DFT results

formula	case	theory	remark	result
isolated neutral Li–Zr atom pair	lowest electronic state found, relative to the separated-atom limit	scalar-relativistic r2SCAN	not checked against measurements	interaction energy at a separation of 0.1 Å 8293.1 eV; interaction energy at a separation of 0.125 Å 5736.3 eV; interaction energy at a separation of 0.15 Å 4150.1 eV; interaction energy at a separation of 0.2 Å 2406.6 eV; interaction energy at a separation of 0.25 Å 1553.8 eV; interaction energy at a separation of 0.3 Å 1076.0 eV
wurtzite Ga0.75Sc0.25N with 50% Al on the cation sublattice	zero stress, single Al24Sc12Ga12N48 SQS, lowest-energy unconstrained switching path found, 48 f.u. reversed	HSE06 on r2SCAN+rVV10 geometries	not checked against measurements	ΔEsw (switching barrier) 76.8 meV per formula unit
(0001) graphite surface	one impact of a neutral 5 eV Ar atom, angle to normal: 45°, impact parameters: 2.00 Å and 1.01 Å (two top-layer C atoms), slab temperature: 0 K	r2SCAN molecular dynamics	one trajectory, not a mean	deepest penetration of the argon projectile beneath the uppermost slab atom (negative if it stays above that atom) -2.00 Å; minimum projectile–C separation during the impact 2.41 Å
gaseous HfCpH	name: (cyclopentadienyl)hydridohafnium	binary-encounter-Bethe (BEB) theory on Hartree-Fock orbitals with an ωB97M-V threshold	not checked against measurements; Hartree-Fock's electronic state may differ from DFT's; a ground state's spin is unsure; spin-contaminated; a structure keeps a stray imaginary mode	total electron-impact ionization cross section at 8 eV 0.602 Å²; total electron-impact ionization cross section at 10 eV 1.56 Å²; total electron-impact ionization cross section at 12 eV 3.16 Å²; total electron-impact ionization cross section at 15 eV 5.24 Å²; total electron-impact ionization cross section at 20 eV 8.69 Å²; total electron-impact ionization cross section at 30 eV 13.2 Å²
Ge(100)-(2×1), with one H on each dimer atom	reaction Ge-H* + BCl3 → Ge-Cl* + BHCl2, 1.28 nm² cell, gas at 10 Pa	transition-state theory on optB88-vdW//r2SCAN+rVV10	r2SCAN+rVV10 missed its lab check on sticking probabilities	kB T² d ln k/dT for the reaction from the adsorbed state at 250 °C 0.38 eV; decadic logarithm of the rate coefficient in s⁻¹ for reaction out of the adsorbed state at 250 °C 9.0; log10(k_rev/s⁻¹) at 250 °C 8.3; log10 of the reactive sticking coefficient at 250 °C -4.4
fourth transition state in the aqueous cleavage of the Ge-O bond of Ge(OH)2F-OGe(OH)3 (a cluster model of GeO2) by acid hydrolysis with H3O⁺	3 further explicit waters, etchant at 1 mol/L, associative path; at this point: Ge-O breaks	ωB97M-V/SMD//B3LYP-D4	-	WBI of the Ge–O bond to the leaving group 0.10; IAO charge on the central Ge atom 1.84 e; IAO charge q(O) of the leaving atom -0.84 e
free-standing cubic (P-43m) ZrO2(111) slab with 5 cation layers	after adsorption of 2 H2O per 45 Å² on each of the two surfaces	PBEsol on r2SCAN+rVV10 geometries	not checked against measurements; the film left that phase as it relaxed, and what it became depends on the search	surface excess energy per unit area relative to the parent crystal and gaseous H2O at 0 K, averaged over both sides 0.212 J/m²; energy with respect to the bulk monoclinic (P21/c) phase and isolated H2O at 0 K 159.8 meV per cation
the reaction cyclo[CH(SiI3)CHCHCHCH]* → (Cp)* + SiI3* on Sc/Si-terminated ScSi(010) (axes c < a < b)	-	harmonic transition-state theory on optB88-vdW//rev-vdW-DF2	the same calculation in rev-vdW-DF2 missed its lab check on barriers; the program warned about an electronic state; it probably has a faster way to split; only an estimate, as no saddle converged; a reactant or product has no intact minimum	log10 of the reverse rate coefficient in s⁻¹ per surface site at 300 °C, for unit coverages of the reacting species -18.2
α-cristobalite SiO2(101) with 4.9 single silanols per nm²	reaction O-GaMe2* + O3 → O-GaMe(CH2-OOOH)* (oxidant's insertion; following O-H* + GaMe3 → O-GaMe2* + CH4; the grafted Ga is bonded to one O and one OH of the surface), 1.63 nm² cell	r2SCAN+rVV10	-	zero-point vibrational contribution to the energy of the activated complex, relative to the separated reactants -0.13 eV; zero-point correction to ΔE_rxn, from the separated reactants to the product 0.15 eV
Ga dangling bond (backed by two As and one O) with Si in place of the Ga near the interface of Al2O3 on cation-terminated In0.5Ga0.5As(001)	0.4 Å into In0.5Ga0.5As from interface 1 (cation-terminated top (001) face of In0.5Ga0.5As, in contact with Al2O3)	HSE06	one site in one model	integrated spin density in charge state -1 1 Bohr magnetons; d(Si–As), shortest bond of the Si atom, q = -1 2.449 Å; IAO partial charge on Si (charge state -1) 0.07 e; largest Hirshfeld atomic magnetic moment, on Si, in charge state -1 0.52 Bohr magnetons
bare W(110)	reaction Mo(cht)(CO)3 → Mo(cht)(CO)2* + CO* (Mo(cht)(CO)3 = tricarbonyl(cycloheptatriene)molybdenum) at a full inhibitor layer of trimethoxy(propyl)silane (bound by Si(nPr)(OMe)3 → SiC5H13O2* + CH2O* + ½ H2; 2.0 per nm²), 1.48 nm² cell, gas at 10 Pa	transition-state theory on r2SCAN+rVV10	not checked against measurements; from a constrained structure, not a true saddle; the inhibitors move aside, over an unknown barrier; the product can fall back, so it assumes a further step that takes 1 s; with estimated vibrations	base-10 logarithm of the per-site net rate in s⁻¹ at 150 °C, assuming no competing reactions -5.5; base-10 logarithm of the per-site net rate in s⁻¹ at 250 °C, assuming no competing reactions -6.4; base-10 logarithm of the per-site net rate in s⁻¹ at 350 °C, assuming no competing reactions -8.3
bare Mo(110)	bis(cyclopentadienyl)dihydridomolybdenum adsorbed on a full inhibitor layer of butanethiol (bound by BuSH → C4H9S* + ½ H2; 5.9 per nm²), 1.54 nm² cell, gas at 10 Pa	transition-state theory on rev-vdW-DF2//r2SCAN+rVV10	not checked against measurements; with estimated vibrations	log₁₀ of the equilibrium fractional surface coverage of the undissociated molecule at 250 °C, reactions excluded -10.6
Pca2₁ ZrO2 with 12.5% Er on cation sites, compensated by vacancies on 3.12% of O sites	cell and ions relaxed to zero stress, single Zr28Er4O62 SQS cell	r2SCAN+rVV10	not checked against measurements; a more distorted form of the stress-free polar phase is lower	average high-frequency dielectric constant ε∞ 4.87
gaseous InH3(SMe2)	name: (dimethyl sulfide)trihydridoindium	binary-encounter-Bethe (BEB) theory on Hartree-Fock orbitals with an ωB97M-V threshold	not checked against measurements	total electron-impact ionization cross section at 10 eV 0.134 Å²; total electron-impact ionization cross section at 12 eV 1.14 Å²; total electron-impact ionization cross section at 15 eV 2.83 Å²; total electron-impact ionization cross section at 20 eV 6.03 Å²; total electron-impact ionization cross section at 30 eV 10.4 Å²; total electron-impact ionization cross section at 50 eV 14.0 Å²
H-covered Rh(111) at a coverage of 16.1 H atoms/nm², starting from the clean surface	simulation cell with a 0.75 nm² cross-section parallel to the surface	RPBE//r2SCAN+rVV10	r2SCAN+rVV10 missed its lab check on level shifts; r2SCAN+rVV10's magnetism here may be an artefact	electron work function 5.00 eV; change in surface work function compared with the surface before modification 0.01 eV
intermediate in the gas-phase exchange of ligands between WCl5 and AlI3 to give WCl4I and AlClI2	doublet, with both the old and the new bonds	ωB97X-D3(BJ)	-	entropy change from the isolated reactants at 298 K and 1 bar -171.5 J/(mol K); Hirshfeld fragment charge (first reactant) 0.06 e; integrated spin density on the atoms of reactant 1 0.96
amorphous In-Ga-Zn oxide (In:Ga:Zn = 3:1:2)	In atom (bonded to 6 O; 3.81 Å from the defect) at interstitial H (charge -1; as a hydroxyl; nearest metals In at 2.6 Å, In at 2.6 Å, Ga at 2.7 Å, Zn at 2.8 Å and In at 3.1 Å)	r²SCAN	not checked against measurements; a learned potential made the glass; it may ionize in a larger cell; metals trap two of the electrons, and in HSE06 such forms are almost never as stable as charge +1; without the cell's charged background, about 0.2 eV higher per unit of positive charge; with the core hole its sign may differ	initial-state In 1s binding energy relative to the average for indium in the defect-free film -0.36 eV; initial-state In 1s core-level binding energy shift relative to the same atom in the defect-free structure -0.20 eV
CH3CH(CH2)CH3 transfer from Al(CH3CH(CH2)CH3)3F* to the Al/Ir-terminated IrAl(110) surface to give Al(CH3CH(CH2)CH3)2F* and CH3CH(CH2)CH3*	-	harmonic transition-state theory on rev-vdW-DF2	this method missed its lab check on barriers; a bond is so stretched that an adsorbate may be little more than its pieces; the barrier may be far too high, as the path may not begin at the reactant's lowest pose; the path may not begin at the reactant's pose	log10 of the forward rate constant in s⁻¹ at 200 °C 5.8; log10 of the forward rate constant in s⁻¹ at 300 °C 7.2; log10 of the forward rate constant in s⁻¹ at 400 °C 8.1; log10 of the reverse rate coefficient in s⁻¹ per surface site at 300 °C, for unit coverages of the reacting species -3.3
gas-phase dissociative ionization e⁻ + TiEtCl3 → TiEtCl2 + Cl⁺ + 2 e⁻	-	CCSD(T)//ωB97X-D3(BJ)	not checked against measurements; some of this molecule's thresholds have a large triples correction	thermodynamic threshold (T = 0 K) 17.26 eV
low-density a-InGaZnO4 (ρ = 5.24 g/cm³)	O atom (bonded to 2 In and 2 Zn at 1.99 to 2.25 Å), pristine, quenched model 5	r²SCAN	such values missed their lab check; a learned potential made the glass	C_Q (e²qQ/h) of ¹⁷O -1.93 MHz; EFG asymmetry parameter η 0.76
second intermediate in the aqueous cleavage of the Si-Si bond of SiF-Si at a corner of a ten-atom cage cut from silicon and capped with H, as on a (111) face (a cluster model of silicon) by OH⁻	3 further explicit waters, etchant at 1 mol/L, associative path; at this point: with the bond broken and a new group on the center	B3LYP-D4/C-PCM	-	d(Si–Si) for the bond to the leaving group 3.897 Å; interatomic distance between Si and O in the new bond 1.649 Å; entering group–reaction centre–leaving group bond angle 78 degrees
bare α-Al2O3(0001) slab	band of the C-H stretch of CH3 bonded to N (the 3rd highest in wavenumber of 3 such; 2 modes per cell) at the reacting site after the step SiMe3(NMe2) → SiMe3* + NMe2*, cell covering 1.4 square nanometres	rev-vdW-DF2	such values missed their lab check in r2SCAN+rVV10; the product may have lower forms	harmonic vibrational frequency (intensity-weighted average) 2774 cm^-1
Ce-doped tetragonal HfO2 (P42/nmc) with 6.25% of the cation sites substituted	cell and ions relaxed to zero stress, single Hf30Ce2O64 SQS cell	HSE06 on r2SCAN+rVV10 geometries	not checked against measurements	computed Eg (counting any defect levels) 4.27 eV
methylated silica glass (SiCOH) with three Si atoms per methyl group (simulation cell Si30C10O55H30)	reaction Si-O + H2O → Si-OH + H-O of one molecule with one Si-O bond, for one representative 1.6 Å Si–O bond, attacked Si coordinated by 4 O, leaving O by 2 Si, Si–O–Si angle 145°	r2SCAN on r2SCAN+rVV10 geometries	the same calculation in r2SCAN+rVV10 missed its lab check on reaction energies; the glass is a bond-switching model	energy of reaction from the separated gas molecule and glass, negative when energetically favored 0.45 eV